DFT results

* Ti4AsPN2 (space group P-6m2, no. 187): r²SCAN bulk modulus 200 GPa
* Y12ZrIn3 (space group P4/mmm, no. 123): r²SCAN bulk modulus 48 GPa
* Pb4CrSb3O13 (space group R3m, no. 160): r2SCAN+U volume 14 Å³ per atom
* Ba8AgAs5 (space group I-4, no. 82): r2SCAN+rVV10 elastic constant (C16) -2.4 GPa
* CaPd2Sn (space group Pmmn, no. 59): r²SCAN absorption of a small sphere in water (400 to 700 nm) 29 μm²/μm³, absorption of a small sphere in water (700 to 1350 nm) 4.5 μm²/μm³
* Y2PSe (space group Pmmn): r²SCAN colour CIELAB (L*) 45, colour CIELAB (a*) -7, colour CIELAB (b*) -17, colour CIELAB (C*) 19
* Ba4PtAg2 (space group C2/m, no. 12): r²SCAN width of hyperbolic range 0.00 eV, mean interband ε2 from 800 to 2500 nm 23
* C9H10N2O (space group P-1, no. 2): r2SCAN+rVV10 electron density of states mass 8.0 m_e, effective density of conduction states at 300 K 5.7e+20 per cm³, distance to the next conduction band 0.01 eV, hole mass 6.9 m_e, hole density of states mass 6.4 m_e, effective density of valence states at 300 K 4.1e+20 per cm³